Calculated properties

We ran DFT (r2SCAN) on Ru substituting for Ge in In2Ge2O7 [Fd-3m] (1 in 8) and found that its unit-cell parameter a is 9.772 Å, its average of the 6 shortest interatomic distances from the doping site is 1.966 Å and its change in cell volume per atom is 1.046 %. We ran hybrid DFT (HSE06) on rhombohedral Ag3 As2 Cs1 Rb2 [R-3m, rhombohedral] and found that its theoretical energy band gap is 1.97 eV. We ran DFT (PBEsol) on the (100) surface of Pt5Cu2Ga [Pbam] (8.1 Å film) and found that its theoretical energy band gap is 0.00 eV. When the (010) surface of Mg2CdS3 [Fdd2] (12.1 Å film) is calculated with hybrid DFT (HSE06), the surface energy γ is 0.52 J m-2.